First-principles data

freestanding (011)-oriented ZrO2 thin film 3 cation layers thick, cut from the ferroelectric orthorhombic Pca2_1 phase, polar axis [001], no adsorbates, faces labeled by the initial (as-cut) polarization direction by r²SCAN+rVV10 (remark: not checked against measurements; the film left that phase as it relaxed, and what it became depends on the search) → average Bader charge on the cations of cation plane 1, counting from the surface with positive polarization charge 2.59 e, average Bader charge on the cations of cation plane 2, counting from the surface with positive polarization charge 2.64 e, average Bader charge on the cations of cation plane 3, counting from the surface with positive polarization charge 2.59 e
freestanding (100)-oriented HfO2 thin film 12 cation layers thick, cut from the ferroelectric orthorhombic Pca2_1 phase, bare slab, polar direction along c by r²SCAN+rVV10 (remark: not checked against measurements) → layer-averaged cation Bader charge (cation layer 1 from the surface, mean of top and bottom) 2.58 e, layer-averaged cation Bader charge (cation layer 2 from the surface, mean of top and bottom) 2.65 e, layer-averaged cation Bader charge (cation layer 3 from the surface, mean of top and bottom) 2.66 e, layer-averaged cation Bader charge (cation layer 4 from the surface, mean of top and bottom) 2.66 e, layer-averaged cation Bader charge (cation layer 5 from the surface, mean of top and bottom) 2.66 e, layer-averaged cation Bader charge (cation layer 6 from the surface, mean of top and bottom) 2.66 e
freestanding (110)-oriented Hf0.5Zr0.5O2 thin film 8 cation layers thick, cut from the ferroelectric orthorhombic Pca2_1 phase, polarization along c, alternating Hf and Zr planes, 2 O per 37 Å² cell on each surface replaced by 2 F each by r²SCAN+rVV10 (remark: not checked against measurements) → layer-averaged cation Bader charge (cation layer 1 from the surface, mean of top and bottom) 2.72 e, layer-averaged cation Bader charge (cation layer 2 from the surface, mean of top and bottom) 2.68 e, layer-averaged cation Bader charge (cation layer 3 from the surface, mean of top and bottom) 2.67 e, layer-averaged cation Bader charge (cation layer 4 from the surface, mean of top and bottom) 2.67 e